DFT results

* orthorhombic FeRuSi₂ [Pmma, #51]: HSE06 hybrid DFT computed band gap 0.0 eV
* rhombohedral Bi₂SnSe₄ [R3̄m, #166]: HSE06 hybrid DFT computed band gap 0.7 eV
* orthorhombic SrAgScTe₃ [Cmcm, #63]: r2SCAN+rVV10 computed band gap 0.7 eV
* orthorhombic ZrPt₅Au₂ [Fmmm, #69]: r2SCAN meta-GGA computed band gap 0.0 eV
* orthorhombic PbYCuTe₃ [Cmcm, #63]: HSE06 hybrid DFT computed band gap 1.1 eV
* tetragonal CaIr₂GeSi [I4mm, #107]: HSE06 hybrid DFT computed band gap 0.0 eV
* monoclinic K₂CaCeO₄ [P2/m, #10]: HSE06 hybrid DFT computed band gap 4.1 eV
* rhombohedral NaLi₂UCl₆ [R3, #146]: HSE06 hybrid DFT computed band gap 3.5 eV
* monoclinic Hg₃VTe₂F₆ [C2/m, #12]: HSE06 hybrid DFT computed band gap 3.1 eV
* monoclinic Na₃Mn₂PaTe₆ [C2/m, #12]: HSE06 hybrid DFT computed band gap 1.7 eV
* rhombohedral TlBiZn₂Cl₈ [R3̄, #148]: HSE06 hybrid DFT computed band gap 4.4 eV
* rhombohedral Rb₂HCl [R3̄m, #166]: HSE06 hybrid DFT computed band gap 4.5 eV
* monoclinic Mn₃Cr₃Sb₂O₁₆ [Cm, #8]: HSE06 hybrid DFT computed band gap 0.9 eV
* trigonal PbLaInCl₆ [P3̄1c, #163]: r2SCAN+rVV10 computed band gap 3.5 eV
* orthorhombic BaAg₂ZrS₄ [I222, #23]: HSE06 hybrid DFT computed band gap 1.6 eV
* RbTl2Rh3F12 [R-3m]: HSE06 hybrid DFT computed band gap 3.2 eV
* rhombohedral CaFe₂SnO₆ [R3, #146]: HSE06 hybrid DFT computed band gap 3.6 eV
* triclinic C₂₄H₂₈B₂N₁₆O₂Sr [P1̄, #2]: r2SCAN+rVV10 computed band gap 4.6 eV
* spinel Cu₂GeO₄ [I4₁/amd, #141]: HSE06 hybrid DFT computed band gap 4.0 eV
* antifluorite Mg2Sn [Fm-3m]: HSE06 hybrid DFT computed band gap 0.2 eV [measured: band gap = 0.21 eV (antifluorite, 298 K)]
* cubic HfIrZnAl [F4̄3m, #216]: r2SCAN meta-GGA computed band gap 0.1 eV
* triclinic C₁₂H₇NO₃ [P1̄, #2]: r2SCAN+rVV10 computed band gap 2.1 eV
* triclinic CdCoP₂O₇ [P1, #1]: HSE06 hybrid DFT computed band gap 4.8 eV
* trigonal Ac₃Ni₂AlO₉ [P3̄m1, #164]: HSE06 hybrid DFT computed band gap 0.0 eV